Calculated properties

Calculations on the gas-phase dissociation SiCl3(NMe2)⁻ → SiCl3 + NMe2⁻ with ωB97M-V//ωB97X-D3(BJ) (remark: not checked against measurements) yield an E_diss at 0 K of 3.92 eV.

Calculations on the gas-phase dissociation Ni(CO)2(CNMe)⁻ → Ni(CO)2⁻ + CNMe (CNMe: methyl isocyanide) with ωB97M-V//ωB97X-D3(BJ) (remark: not checked against measurements; the double hybrid and the other functionals disagree) yield an E_diss at 0 K of 1.37 eV.

With ωB97M-V//ωB97X-D3(BJ), we obtain for the gas-phase dissociation CH3CF2⁺ → CH2=CF2 + H⁺ (parent molecule: 1,1-difluoroethyl radical) (remark: not checked against measurements) an E_diss at 0 K of 7.49 eV.

With ωB97M-V//ωB97X-D3(BJ), we obtain for the gas-phase dissociation GeFBr⁺ → GeF + Br⁺ (remark: not checked against measurements) an E_diss at 0 K of 4.87 eV.

With ωB97M-V//ωB97X-D3(BJ), we obtain for the gas-phase dissociation ZnEt(NHtBu)⁺ → Zn(NHtBu) + C2H5⁺ (remark: not checked against measurements) an E_diss at 0 K of 3.42 eV.

With ωB97M-V//ωB97X-D3(BJ), we obtain for loss of OH from gas-phase Se(OH)₂⁺ to form Se(OH)⁺ (remark: not checked against measurements) an E_diss at 0 K of 3.22 eV.

Calculations on the gas-phase dissociation Zr(MeCp)Me(OMe)⁺ → Zr(MeCp)(OMe)⁺ + CH3 with ωB97M-V//ωB97X-D3(BJ) (remark: not checked against measurements) yield an E_diss at 0 K of 2.81 eV.

Calculations on the gas-phase dissociation SnMe3I⁺ → SnMe3⁺ + I with ωB97M-V//ωB97X-D3(BJ) (remark: not checked against measurements) yield an E_diss at 0 K of 0.73 eV.

With ωB97M-V//ωB97X-D3(BJ), we obtain for the gas-phase dissociation SbH2Me⁺ → SbH2 + CH3⁺ (remark: not checked against measurements) an E_diss at 0 K of 3.44 eV.

Calculations on loss of F⁺ from gas-phase CF₃COF⁺ leaving neutral CF₃CO (parent molecule: trifluoroacetyl fluoride) with ωB97M-V//ωB97X-D3(BJ) (remark: not checked against measurements) yield an E_diss at 0 K of 10.34 eV.

With ωB97M-V//ωB97X-D3(BJ), we obtain for the gas-phase dissociation SiMe2(OSiMe3)2⁺ → (CH3)2SiOSi(CH3)2OSi(CH3)3⁺ + CH3 (parent molecule: octamethyltrisiloxane) (remark: not checked against measurements) an E_diss at 0 K of 0.59 eV.

With ωB97M-V//ωB97X-D3(BJ), we obtain for the gas-phase dissociation InO2⁻ → InO + O⁻ (remark: not checked against measurements) an E_diss at 0 K of 4.31 eV.

Calculations on the gas-phase dissociation Ga(acac)3⁺ → Ga(acac)2 + acac⁺ (rearranged) (acac: acetylacetonato) with ωB97M-V//ωB97X-D3(BJ) (remark: not checked against measurements) yield an E_diss at 0 K of 5.03 eV.

Calculations on the gas-phase dissociation IrCl4⁻ → IrCl3⁻ + Cl with ωB97M-V//ωB97X-D3(BJ) (remark: not checked against measurements; a ground state's spin is unsure) yield an E_diss at 0 K of 3.36 eV.

With ωB97M-V//ωB97X-D3(BJ), we obtain for the gas-phase reaction SeBr₃⁻ → SeBr₂ + Br⁻ (remark: not checked against measurements) an E_diss at 0 K of 1.25 eV.

With ωB97M-V//ωB97X-D3(BJ), we obtain for GaCl₂⁻(g) → GaCl⁻(g) + Cl(g) (remark: not checked against measurements) an E_diss at 0 K of 4.92 eV.

With ωB97M-V//ωB97X-D3(BJ), we obtain for the gas-phase dissociation HCOCl⁻ (in loosely held pieces) → HCO + Cl⁻ (remark: not checked against measurements) an E_diss at 0 K of 0.61 eV.

With ωB97M-V//ωB97X-D3(BJ), we obtain for the gas-phase dissociation TaCl4(NEtMe)⁺ → TaCl3(NEtMe) + Cl⁺ (remark: not checked against measurements; the ion is at best metastable) an E_diss at 0 K of 8.26 eV.

Calculations on the gas-phase dissociation IrCp2⁺ → IrCp + Cp⁺ with ωB97M-V//ωB97X-D3(BJ) (remark: not checked against measurements) yield an E_diss at 0 K of 8.84 eV.

With ωB97M-V//ωB97X-D3(BJ), we obtain for the gas-phase dissociation WOF4(NHMe2)⁺ (in loosely held pieces) → WF4(NHMe2)⁺ + O (remark: not checked against measurements) an E_diss at 0 K of 5.13 eV.

Calculations on the gas-phase dissociation tBu-amd⁺ (rearranged) → (CH3)2CNC(CH3)NC(CH3)3 + CH3⁺ (parent molecule: the neutral radical of the N,N'-di-tert-butylacetamidinato ligand) with ωB97M-V//ωB97X-D3(BJ) (remark: not checked against measurements) yield an E_diss at 0 K of 5.30 eV.

With ωB97M-V//ωB97X-D3(BJ), we obtain for the gas-phase dissociation TiPhCl3⁻ → TiPhCl2⁻ + Cl (remark: not checked against measurements) an E_diss at 0 K of 4.76 eV.

Calculations on the gas-phase dissociation Ru(CO)3(py)⁺ → Ru(CO)3⁺ + pyridine (py: pyridine) with ωB97M-V//ωB97X-D3(BJ) (remark: not checked against measurements; far from the other functionals) yield an E_diss at 0 K of 2.54 eV.

With ωB97M-V//ωB97X-D3(BJ), we obtain for the gas-phase dissociation TiCp(OH)2⁻ → TiCp(OH) + OH⁻ (remark: not checked against measurements; a ground state's spin is unsure) an E_diss at 0 K of 3.12 eV.

Calculations on the gas-phase Cl-loss channel CHFClI⁻ → CHFI⁻ + Cl (parent anion made up of loosely bound fragments) with ωB97M-V//ωB97X-D3(BJ) (remark: not checked against measurements) yield an E_diss at 0 K of 3.20 eV.

Calculations on the gas-phase dissociation Zr(MeCp)2(OMe)⁺ → Zr(MeCp)2⁺ + OCH3 with ωB97M-V//ωB97X-D3(BJ) (remark: not checked against measurements) yield an E_diss at 0 K of 4.40 eV.

With ωB97M-V//ωB97X-D3(BJ), we obtain for the gas-phase dissociation GeH2(iPr)⁺ → GeH2⁺ (as loosely held pieces) + iPr (remark: not checked against measurements) an E_diss at 0 K of 3.51 eV.

With ωB97M-V//ωB97X-D3(BJ), we obtain for the gas-phase dissociation Ga(OH2)⁻ (in loosely held pieces) → Ga⁻ + H2O (remark: not checked against measurements; an atom's spin-orbit lowering may be too small) an E_diss at 0 K of 0.36 eV.

Calculations on the gas-phase dissociation ZrCl3(OSiMe3)⁻ → ZrCl3⁻ + OSiMe3 with ωB97M-V//ωB97X-D3(BJ) (remark: not checked against measurements; a ground state's spin is unsure) yield an E_diss at 0 K of 5.49 eV.

Calculations on the gas-phase dissociation Mo(NCMe)2⁺ → Mo(NCMe)⁺ (rearranged) + MeCN (NCMe: acetonitrile) with ωB97M-V//ωB97X-D3(BJ) (remark: not checked against measurements) yield an E_diss at 0 K of 2.00 eV.

With ωB97M-V//ωB97X-D3(BJ), we obtain for the gas-phase dissociation ZnMe(NEt2)⁻ → ZnMe + NEt2⁻ (remark: not checked against measurements; the ion is at best metastable) an E_diss at 0 K of 1.94 eV.

With ωB97M-V//ωB97X-D3(BJ), we obtain for the gas-phase dissociation CH2FCH=CH2⁻ (in loosely held pieces) → CH2FCCH2 + H⁻ (parent molecule: 3-fluoropropene) (remark: not checked against measurements; the ion is at best metastable) an E_diss at 0 K of 3.64 eV.